Calculated properties

PBE+D3(BJ) run on cubic LiCa₂In intermetallic (space group Fm3̄m) finished: density of states N(E) averaged over approximately E_F ± 0.2 eV = 0.556 states/eV per atom, Fermi-surface average of v_F = 3.529 10⁵ m/s, Voigt–Reuss–Hill shear modulus = 21.58 GPa, isotropic Young's modulus in the Voigt–Reuss–Hill (VRH) scheme = 52.39 GPa, C11 = 45.88 GPa, C12 = 22.79 GPa
rSCAN run on orthorhombic Pd₃Pt₃GeSi₂ (space group Amm2), +1.2% (001) biaxial strain finished: density of states N(E) averaged over approximately E_F ± 0.2 eV = 0.203 states/eV per atom, energy relative to the unstrained structure = 1.587 meV per atom, half-trace of the in-plane stress tensor (compression negative) = 1.483 GPa
GGA-PBEsol run on hexagonal ZrWC₂ (zirconium tungsten carbide) (space group P6̄m2), ε_[11̄00] = -1.2%, uniaxial finished: density of states N(E) averaged over approximately E_F ± 0.2 eV = 0.641 states/eV per atom, Fermi-surface average of v_F = 3.143 10⁵ m/s, energy relative to the unstrained structure = 2.243 meV per atom, uniaxial stress σ (positive in tension) = -5.034 GPa
GGA-PBEsol run on MoReS4, sheet finished: density of states N(E) averaged over approximately E_F ± 0.2 eV = 0.493 states/eV per atom
GGA-PBEsol run on orthorhombic IrAgCuIn intermetallic (space group Pmmm), -2.25% (001) biaxial strain finished: density of states N(E) averaged over approximately E_F ± 0.2 eV = 0.252 states/eV per atom, Fermi-surface average of v_F = 7.018 10⁵ m/s, energy relative to the unstrained structure = 14.74 meV per atom
GGA-PBEsol run on platinum (Pt) finished: density of states N(E) averaged over approximately E_F ± 0.2 eV = 1.765 states/eV per atom, Fermi-surface average of v_F = 4.375 10⁵ m/s, Voigt–Reuss–Hill shear modulus = 64.59 GPa, isotropic Young's modulus in the Voigt–Reuss–Hill (VRH) scheme = 180.4 GPa, C11 = 360.4 GPa, C12 = 256.3 GPa; vs observed: shear modulus = 61 GPa (fcc), Young's modulus = 165 GPa (298 K), C11 = 346.7 GPa (fcc, 298 K), C12 = 251 GPa (cubic, single crystal, 298 K)
GGA-PBEsol run on trigonal TaNbMoP₃ (tantalum niobium molybdenum phosphide) (space group P3m1) finished: density of states N(E) averaged over approximately E_F ± 0.2 eV = 0.378 states/eV per atom
LDA run on hexagonal GaTi₆BSb (space group P6̄), pressurized to 12 GPa finished: density of states N(E) averaged over approximately E_F ± 0.2 eV = 0.633 states/eV per atom